First-principles data

crystal  symmetry  method  result
MnCo  Pm-3m, cubic  r2SCAN  max. atomic moment 3.02 μB; magnetic polarization J 2.05 T; unsigned degree of spin polarisation at E_F 85 %
Sr2NI  R-3m  r2SCAN  bulk modulus B_0 46 GPa
TaCoNi2  Amm2, orthorhombic  r2SCAN  net spin moment 0.0 μB per atom
BaInSn  P-6m2, hexagonal  r2SCAN  net spin moment 0.0 μB per atom